Simulation summary

formula	space group	system	method	remark	result
thermal ALD of Ru on Ru(10-11) from Ru(N,N'-dimethylacetamidinate)2(CO)2, followed by Si2H6	-	doses: 10 Pa for 2 s then 100 Pa for 10 s, with 5 s purges, Me-amd: N,N'-dimethylacetamidinate	a mean-field microkinetic model on r2SCAN+rVV10//rev-vdW-DF2 (worse than guessing on published processes)	this model missed its lab check; the precursor already loosens a ligand as it lands; the model has no sink for the precursor's carbon, so any that stays limits growth; no growth of Ru, with solid Ru2Si3 favoured; that may be false, as this functional puts deposition too far uphill	net Ru growth per cycle at 400 °C 0.00 atoms/nm²
amorphous InGaZnO4 (cooled at 3 K/ps)	-	Ga atom (bonded to 4 O; 3.11 Å from the defect) at interstitial H (charge -1; as H on metal; nearest metals In at 1.8 Å, Zn at 2.5 Å, Ga at 2.9 Å, In at 3.1 Å and Ga at 3.1 Å)	r²SCAN	not checked against measurements; a learned potential made the glass; usually not the lowest form at this charge; includes a lasting rearrangement of the glass; without the cell's charged background, about 0.2 eV higher per unit of positive charge; with the core hole its sign may differ	initial-state gallium 1s core-electron binding energy minus its mean value in the film without defects -0.34 eV; initial-state chemical shift of the Ga 1s XPS binding energy from the same atom's defect-free value -0.24 eV
a-InGaO (In:Ga = 2:1)	-	Ga atom (bonded to 4 O at 1.76 to 1.95 Å), melt-quench model no. 7, without defects	r2SCAN with semicore states	such values missed their lab check; a learned potential made the glass	⁷¹Ga C_Q -29.2 MHz
β-Si3N4	P6_3/m, no. 176	substitutional rhenium on the silicon site (ReSi), charge +2, spin 1/2, about Cs symmetry, nucleus: N with 2 Si at 1.77 to 1.79 Å and 1 Re at 1.85 Å, 1.85 Å from the atom with the most spin	DD-PBE0 on HSE06 geometries	-	¹⁴N isotropic hyperfine coupling constant -4.24 MHz; dipolar hyperfine coupling T of ¹⁴N (A∥ = A_iso + 2T) 2.25 MHz; ¹⁴N NQCC 0.83 MHz; site spin magnetisation (Voronoi-cell integration) 0.022 electrons